r²SCAN predicts that La2GaAl (Amm2) has a L* (CIELAB colour) of 80, a CIELAB red-green coordinate a* of -3, a CIE b* of -2 and a C* value in CIELAB color space of 3.
HSE predicts that RbLaTeBr2 (Cmcm) has a theoretical smallest direct gap of 1.78 eV, a theoretical E_gap with SO coupling of 1.50 eV and a theoretical lowest direct bandgap including spin-orbit interaction of 1.50 eV.
r²SCAN gives Ba2Pd4ZnGe3 (P-4m2) a L* (CIELAB colour) of 81, a CIELAB red-green coordinate a* of -3, a CIE b* of 19 and a C* value in CIELAB color space of 19.
r²SCAN gives Sr3RhAg2 (Pnma) a rhodium 4d occupation number per atom of 9.0, an E_F-referenced center of mass of the occupied Rh 4d partial DOS of -1.50 eV, a silver 4d occupation number per atom of 9.9 and an E_F-referenced center of mass of the occupied Ag 4d partial DOS of -4.91 eV.